Simulation summary

vdW-DF gives neutral antisite sodium on the zinc sublattice in rhombohedral ZnNaSeH (space group R-3m) (32-atom supercell) a calculated largest E_g near the Fermi energy of 2.561 eV and a calculated energy separation between the highest filled and lowest empty states of 0.000 eV.
DFT-r2SCAN gives rhombohedral Sn2Pb3Se5(11-20) surface (space group R-3m) (d_slab = 8.5 Å) an E_surf of 0.24 J m⁻².
PET-OMat-S (machine-learned potential) predicts that tetragonal AlHg2AgSe4(100) surface (space group I-42m) (d_slab = 9.0 Å) has an E_surf of 0.23 J m⁻².
rVV10 gives an yttrium atom occupying an indium lattice site (site 1 of 2) in rhombohedral InSe (1 in every 14 substituted) a unit-cell parameter a of 4.155 angstrom, a c-axis lattice parameter of 24.91 angstrom, an average distance from the dopant site to its 4 nearest neighbors of 2.850 angstrom and a change in average atomic volume of 0.822 %.
SCAN+rVV10 gives trigonal Cr4Mo3V2(10-10) surface (space group P-3m1) (d_slab = 14.5 Å) an electron work function of 4.17 eV.
PET-OMAD-S (machine-learned potential) predicts that tetragonal VNbY2Se8 (space group I-4) has a mean atomic volume of 24.7 Å³/atom.
DFT-HSE06 predicts that a titanium atom occupying a nickel lattice site in rhombohedral NiBa3O4 (space group R-3c) (1 in every 4 substituted) has a calculated energy separation between the highest filled and lowest empty states of 1.411 eV, a net spin magnetization integrated over the cell of 6 μ_B and a maximum spin magnetic moment on a single atom of 1.532 μ_B.
DFT-PBEsol predicts that the neutral hafnium vacancy in cubic CoMnNbHf (space group F-43m) (32-atom supercell, referenced to the pure elements) has a formation energy of 3.52 eV.
DFT-HSE06 gives rhombohedral NaHS(11-20) surface (space group R3m) (d_slab = 6.6 Å) a calculated smallest direct gap of 4.102 eV.
DFT-PBEsol predicts that orthorhombic Pd5Mo(010) surface (space group Cmmm) (d_slab = 5.8 Å) has a calculated VBM–CBM gap of 0.00 eV.
DFT-PBEsol predicts that the (100) surface of Fe4Co3Pd (space group I4/mmm) (9.6 Å film) has a calculated VBM–CBM gap of 0.00 eV.
DFT-r2SCAN predicts that Sn substituting for Ga in NbCo2Ga (space group Fm-3m) (1 in 8) has a unit-cell parameter a of 5.955 angstrom, an average distance from the dopant site to its 8 nearest neighbors of 2.624 angstrom and a change in average atomic volume of 1.620 %.
DFT-HSE06 predicts that the (11-20) surface of CaPtGa (space group P-6m2) (4.3 Å film) (remark: doubtful: it includes the strain energy of another functional's geometry) has an E_surf of 0.90 J m⁻².
DFT-HSE06 gives tetragonal MoBaO4 (space group I4_1/amd) a calculated largest E_g near the Fermi energy of 5.545 eV and a calculated energy separation between the highest filled and lowest empty states of 5.545 eV. Experiment gives MoBaO4 (scheelite, I41/a) an optical gap of 4.47 eV (powder, ball-milled 30 min at 850 rpm, crystallite size 27 nm, UV-Vis absorption).
DFT-PBEsol predicts that tetragonal RhIr2(001) surface (space group I4_1/amd) (d_slab = 17.2 Å) has a density of states within about 0.2 eV of the Fermi energy of 1.064 states/eV per atom.
DFT-HSE06 predicts that tetragonal NpB6 (space group P4/mmm) has a calculated energy separation between the highest filled and lowest empty states of 0.000 eV.
HSE03 predicts that a neutral N vacancy (next to 1 Ca, 3 Y and 2 Zr) in CaY3Zr2N6 (space group C2/m) (36-atom cell) has a density of states within about 0.4 eV of the Fermi energy of 0.157 states/eV per atom.
DSH predicts that a chlorine atom occupying an oxygen lattice site (site 1 of 5) in monoclinic CoC14N2H18O5 (space group Pm) (1 in every 5 substituted) (remark: doubtful) has a calculated largest E_g near the Fermi energy of 3.240 eV.
DFT-PBEsol predicts that the (100) surface of W3Al8 (space group C2/m) (8.9 Å film) has an electron work function of 4.22 eV.
rVV10 gives a phosphorus atom occupying a sulfur lattice site (site 3 of 4) in orthorhombic VMoW2S8 (space group Imm2) (1 in every 16 substituted) a substitution energy of 1.85 eV.
DFT-HSE06 gives hexagonal BeNaP(11-20) surface (space group P-6m2) (d_slab = 3.7 Å) a calculated VBM–CBM gap of 1.74 eV.
DFT-r2SCAN predicts that the neutral cobalt vacancy (site 2 of 6) in orthorhombic Co12W2TaTi (space group Amm2) (32-atom supercell) has a density of states within about 0.4 eV of the Fermi energy of 0.803 states/eV per atom.
r2SCAN+rVV10 predicts that trigonal Cu2YLiP2(10-10) surface (space group P-3m1) (d_slab = 3.4 Å) has an electron work function of 4.17 eV.
vdW-DF-cx gives tetragonal VY2AsO8(100) surface (space group I-4m2) (d_slab = 10.6 Å) a CBM depth below vacuum of 4.21 eV.
DFT (LDA) predicts that monoclinic AlSc6N7 (space group C2/m) (remark: doubtful: it includes the strain energy of another functional's geometry) has a formation energy from the elements of -2.15 eV per atom.
r2SCAN+D3(BJ)-ATM gives trigonal InAg3Mg2(11-20) surface (space group P-3m1) (d_slab = 7.0 Å) (remark: doubtful) a density of states within about 0.2 eV of the Fermi energy of 0.411 states/eV per atom.
DFT-HSE06 gives trigonal ZnSnSSe (space group P3m1) a calculated smallest direct gap of 1.714 eV and a directional harmonic mean hole mass ⟨1/m_h*⟩⁻¹ of 0.404 m₀.
EAM (force field) predicts that monoclinic Al2CoPt3Pd3 (space group Cm) (remark: doubtful: it relaxed to a cell whose proportions differ from the given one's by over 8%) has a Debye temperature derived from elastic moduli of 299.9 K.
DFT-PBEsol predicts that monoclinic LaCaO4 (space group Cm) has a minimum nearest-neighbour distance of 1.377 angstrom.
SOGGA predicts that a gallium atom occupying a silicon lattice site in tetragonal Ag2LaSi2 (space group I4/mmm) (1 in every 10 substituted) has a density of states within about 0.4 eV of the Fermi energy of 0.290 states/eV per atom.
DFT-PBEsol predicts that a neutral Nb vacancy (next to 1 C and 5 N) in Nb3CN2 (space group Cmc21) (24-atom cell) has a density of states within about 0.4 eV of the Fermi energy of 0.350 states/eV per atom.
r2SCAN+rVV10 predicts that HfSnSSe3 (space group Pm) has a calculated VBM–CBM gap of 0.00 eV.